Simulation summary

formula, case, method, remark, Si 2p3/2 XPS binding energy referred to the vacuum level of the surface before adsorption and calibrated to a single measured peak [eV], silicon 2p3/2 core-electron binding energy shift (ΔCEBE) from the same level in the substrate [eV], "Si 2p3/2 XPS shift due to initial-state effects, measured from the substrate's own peak [eV]", final-state term of ΔEB(Si 2p3/2) relative to the substrate peak [eV]
"Si(100)-(2×1), with one NH2 and one H on each dimer, and every NH2 on the same side of the row", "Si atom (bonded to 2 H and 2 Cl, and to N of the surface) of intact adsorbed SiH2Cl2, coverage 0.85 per nm²", r2SCAN ΔSCF on r2SCAN+rVV10 geometries, "its lab check passed, but had no case like this; at best metastable, as a reacted form is lower", 106.01, 2.76, 1.28, 1.48